{"formula": "tetragonal ZrO2:Ba,Ta (P42/nmc, 3.12% Ba and 6.25% Ta relative to all cations)", "case": "stress-free, one quasi-random Zr29Ta2BaO64 cell", "xc": "DFT (LDA)", "remark": "the same calculation in r2SCAN+rVV10 missed its lab check", "mean static permittivity (at fixed strain)": 44.1, "lowest principal static permittivity (at fixed strain)": 23.2, "middle principal static permittivity (at fixed strain)": 50.7, "highest principal static permittivity (at fixed strain)": 58.5}
{"formula": "the reaction Ta((CH3)3CN)(N(CH3)2)2* → Ta((CH3)3CN)(N(CH3)2)* + N(CH3)2* on Si-terminated TaSi2(10-12)", "xc": "harmonic transition-state theory on r2SCAN+rVV10//rev-vdW-DF2", "remark": "the same calculation in rev-vdW-DF2 missed its lab check on barriers; the barrier may be too low, as DFT didn't follow the whole path", "log10 of the forward rate constant in s⁻¹ (200 °C)": 12.0, "log10 of the forward rate constant in s⁻¹ (300 °C)": 12.2, "log10 of the forward rate constant in s⁻¹ (400 °C)": 12.3, "log10 of the backward rate constant in s⁻¹ (300 °C, per site at unit coverages)": 5.5}
{"formula": "a-SiC:H with 42 at.% H (modeled as Si40C44H60)", "case": "reaction Si-C + H2O → Si-OH + H-C of one molecule with one Si-C bond, at one 1.86 Å bond picked as typical, with the attacked Si bonded to 1 H and 3 C, and the leaving C to 4 Si at angles of 95°, 104° and 109° to the bond", "xc": "r2SCAN+rVV10", "remark": "this method missed its lab check on reaction energies; the glass is a bond-switching model", "free energy of reaction (each gas at 1 bar, 25 °C) [eV]": 1.07, "free energy of reaction (each gas at 1 bar, 400 °C) [eV]": 1.67, "free energy of reaction (each gas at 1 bar, 900 °C) [eV]": 2.44}
{"formula": "bare W(110) versus amorphous SiO2 with 4.1 OH per nm²", "case": "initial uptake of HfCl4 after the inhibitor thiophene (100 Pa; a layer with a one-molecule gap in each cell wherever it stays), precursor at 10 Pa", "xc": "transition-state theory on rev-vdW-DF2//r2SCAN+rVV10 (no better than guessing on published processes)", "remark": "this method missed its lab check on sticking probabilities; first steps on ideal surfaces, not a film's selectivity; one patch of a glass that a learned potential made; the limits are for a further step that takes 1 s or no time; the slab has a lower form; this approach missed its lab check on selectivity; uptake on W(110) may be too high", "lower limit of log10 of the uptake rate on W(110) over that on SiO2 (350 °C)": -2.5, "upper limit of log10 of the uptake rate on W(110) over that on SiO2 (350 °C)": 1.0}
{"formula": "gas-phase reaction TaMe4 → TaMe3 + Me", "xc": "r2SCAN-D4//PBE0-D3(BJ)", "remark": "a ground state's spin is unsure", "bond dissociation enthalpy at 298 K [kJ/mol]": 284.3}
{"formula": "polar Pca2₁ Hf0.5Zr0.5O2 containing Mg on 3.12% of cation sites together with compensating O-site vacancies on 1.56% of O sites", "case": "(111) film at -2% biaxial strain, one quasi-random Zr16Hf15MgO63 cell, uniform polarization reversal with the polar and spacer layers swapping roles", "xc": "DFT-PBEsol", "remark": "not checked against measurements", "switching barrier [meV per formula unit]": 45.6, "energy of the reversed state relative to the start, with the dopants left in place [meV per formula unit]": 26.2, "spontaneous polarization (half the charge switched along c) [μC/cm²]": 53.2}
{"formula": "CH3CCH_ads on cobalt (0001)", "xc": "detailed balance with unit sticking on optB88-vdW//rev-vdW-DF2", "remark": "the same calculation in rev-vdW-DF2 missed its lab check on binding energies", "log10 of the desorption rate constant in s⁻¹ (200 °C)": -10.5, "log10 of the desorption rate constant in s⁻¹ (300 °C)": -5.7, "log10 of the desorption rate constant in s⁻¹ (400 °C)": -2.3}
{"formula": "BuPO3H2 adsorbed on amorphous Al2O3 with 7.2 OH per nm²", "case": "coverage 0.45 per nm², intact", "xc": "r2SCAN+rVV10", "remark": "not checked against measurements; one small patch, and a learned potential made the glass; the surface is metastable, as it has a lower form", "adsorption energy (negative if bound) [eV]": -2.61}
{"formula": "amorphous SiO2 with 4.1 OH per nm²", "case": "benzenethiol adsorbed, 1.45 nm² cell", "xc": "rev-vdW-DF2//r2SCAN+rVV10", "remark": "not checked against measurements; one patch of a glass that a learned potential made; the slab has a lower form", "molecular adsorption energy (negative if bound) [eV]": -0.90}
{"formula": "gas-phase ion-pair formation e⁻ + 4-FC6H4NH2 → C6H6N⁺ (SMILES Nc1cc[c]cc1) + F⁻ + e⁻", "case": "parent molecule: 4-fluoroaniline", "xc": "r2SCAN-D4//ωB97X-D3(BJ)", "remark": "not checked against measurements", "thermochemical threshold energy at 0 K [eV]": 9.49}
{"formula": "reaction N(CH3)2* + N2H4* → HN(CH3)2* + NH2NH* on Mo/N-terminated β-Mo2N(001)", "xc": "r2SCAN+rVV10//rev-vdW-DF2", "remark": "not checked against measurements", "reaction energy (each species adsorbed separately) [eV]": -0.60}
{"formula": "the aqueous cleavage of the Si-Br bond of SiH3-Br by F⁻", "case": "3 further explicit waters, etchant at 1 mol/L, associative path", "xc": "LC-ωPBE-D3(BJ)/SMD//B3LYP-D4", "remark": "this method missed its lab check; no saddle was found, so a constrained structure stands in for it; in ωB97M-V/SMD it lies below a neighboring minimum, so is no barrier from that side", "Gibbs energy of the first transition state relative to the separated reactants (Si-F forms, 25 °C) [kJ/mol]": 29.0}
{"formula": "diamond cubic Si", "sg": "Fd-3m, No. 227", "case": "(S_Si–Al_Si) defect complex, charge 0, spin 1/2, about Cs symmetry, nucleus: Si with 4 Si at 2.35 to 2.36 Å, 5.78 Å from the atom with the most spin", "xc": "DD-PBE0 on HSE06 geometries", "net spin on the atom (in its Voronoi cell) [electrons]": 0.014}
{"formula": "one Fe atom on free-standing graphene with a six-atom hole (one ring) whose 6 rim atoms each carry one H", "xc": "r2SCAN+rVV10", "remark": "this method missed its lab check; a lower path may be missing", "energy relative to the free atom (at the transition state for passing through) [eV]": 0.23, "energy relative to bulk Fe (at the transition state for passing through) [eV]": 5.12, "energy relative to an adatom on the pristine sheet (at the transition state for passing through) [eV]": 0.89}
{"formula": "amorphous In-Ga-Zn oxide (In:Ga:Zn = 2:1:1)", "case": "O atom (bonded to 2 In and 1 Ga; 1.78 Å from the defect) at interstitial H (charge +1; as a hydroxyl; nearest metals In at 2.4 Å, In at 2.5 Å, Ga at 2.6 Å, In at 2.8 Å and In at 3.0 Å)", "xc": "LAK on r2SCAN geometries", "remark": "such values missed their lab check; a learned potential made the glass; the sign means little, as η is near 1", "quadrupole coupling C_Q of ¹⁷O [MHz]": -3.22}
{"formula": "CoSi2", "sg": "Fm-3m, No. 225", "case": "freestanding 1.84 nm thick membrane with (111) surface orientation, made, 18 atomic layers, both faces Si-terminated and cut 0.77 Å above the next Co layer, with 8.2 F atoms/nm² adsorbed in an ordered layer on the top face", "xc": "RPBE on rescaled r2SCAN geometries", "remark": "partly reconstructed from the ideal cut", "density of states at the Fermi level (per atom of the conductor) [states/(eV atom)]": 0.425}